Calculated properties

Within r2SCAN, Sr$_{3}$MnSi$_{2}$O$_{8}$ [C2/c] is found to have a largest atomic spin magnetic moment of 4.550 μ_B.
VHf$_{2}$NbO$_{8}$ [I-4] (lattice parameters set to AlHf$_{2}$NbO$_{8}$ values) was studied in TPSS, where its largest atomic spin magnetic moment equals 1.762 μ_B.
CsFeTlF$_{6}$ [Imma] was studied in PBE+U, where its largest atomic spin magnetic moment equals 3.780 μ_B.
Within AM05, B2 MnAu [Pm-3m] (+1.5% biaxial strain in the (111) plane) (remark: doubtful: differences from other cells or methods may come from unequal k-meshes, smearings or other settings) is found to have a largest atomic spin magnetic moment of 3.929 μ_B. Measurements on unstrained MnAu (phase not stated) find an ordered moment of 4.6 μB (for Mn, neutron diffraction).
Within PBE, Rb$_{2}$LiFeF$_{6}$ [P-3m1] is found to have a largest atomic spin magnetic moment of 3.902 μ_B.
La3Ga5MnO14 [P321] was studied in PBE+U, where its largest atomic spin magnetic moment equals 3.140 μ_B.
A nanosheet of FeGaO$_{2}$Br$_{2}$ (lattice parameters set to FeGaO$_{2}$Cl$_{2}$ values) was studied in PBEsol, where its largest atomic spin magnetic moment equals 3.647 μ_B.
Within PBE, ZrNiGe [F-43m] (lattice parameters set to TiNiGe values) is found to have a largest atomic spin magnetic moment of 0.000 μ_B, a Hill-averaged shear modulus G$_{H}$ of 105.6 GPa, a Young's modulus (Voigt–Reuss–Hill average) of 274.1 GPa, a C$_{11}$ of 377.1 GPa and a C$_{12}$ of 149.7 GPa.
Within r2SCAN, BaSr$_{2}$Cr$_{3}$O$_{9}$ [P1] is found to have a largest atomic spin magnetic moment of 2.090 μ_B.
Within r2SCAN, Ba$_{4}$VRe$_{2}$O$_{12}$ [R-3m] is found to have a largest atomic spin magnetic moment of 2.070 μ_B.
Au$_{2}$NiFeF$_{7}$ [Imma] was studied in r2SCAN, where its largest atomic spin magnetic moment equals 4.250 μ_B.
Within PBE, Mn$_{8}$Hg$_{4}$B [Fd-3m] is found to have a largest atomic spin magnetic moment of 3.890 μ_B.
cubic double perovskite Ba$_{2}$NaOsO$_{6}$ was studied in HSE06, where its largest atomic spin magnetic moment equals 0.498 μ_B.
RbCrF4 [P4/mbm] was studied in r2SCAN, where its largest atomic spin magnetic moment equals 2.850 μ_B.
GdBiV$_{2}$O$_{8}$ [I-4m2] was studied in PBEsol+U, where its largest atomic spin magnetic moment equals 6.851 μ_B.
Within PBE, La$_{3}$Mn$_{3}$Sn$_{4}$ [Fdd2] is found to have a largest atomic spin magnetic moment of 3.490 μ_B.